We ran r2SCAN on trigonal Mo-Al compound MoAl5 in P321, trigonal and found that its shear modulus is 101 GPa, its Young's modulus is 242 GPa, its ν is 0.20, its ρ_calc is 4.22 g/cm^3, its K is 132 GPa and its universal anisotropy index A^U is 0.05. When MoAl5 (phase not stated) is measured, the density is 3.981 g/cm³ (X-ray).
We ran r²SCAN+U on ludwigite-type Ni5SnO4(BO3)2 in Pnma, orthorhombic and found that its shear modulus is 82.5 GPa, its Young's modulus is 215 GPa, its ν is 0.30, its ρ_calc is 5.63 g/cm^3, its K is 179 GPa and its universal anisotropy index A^U is 0.54.
We ran r²SCAN+U on trigonal SnVSbO6 in P-31c, trigonal and found that its shear modulus is 102 GPa, its Young's modulus is 262 GPa, its ν is 0.29, its ρ_calc is 6.38 g/cm^3, its K is 203 GPa and its universal anisotropy index A^U is 0.29.
We ran r²SCAN+rVV10 on C5H7N3O2 in P-1 and found that its shear modulus is 8.3 GPa, its Young's modulus is 21.4 GPa, its ν is 0.29, its ρ_calc is 1.59 g/cm^3, its K is 15.2 GPa and its universal anisotropy index A^U is 4.3.